## InAlP<sub>2</sub> (P-4m2), Mo interstitial (Mo<sub>i</sub>)
DD-RSH-CAM results
d<sub>min</sub>(Mo–P), q = +3: 2.64 angstrom
d<sub>min</sub>(Mo–Al), q = +2: 2.60 angstrom
d<sub>min</sub>(Mo–Al), q = +1: 2.55 angstrom
d<sub>min</sub>(Mo–Al), q = 0: 2.54 angstrom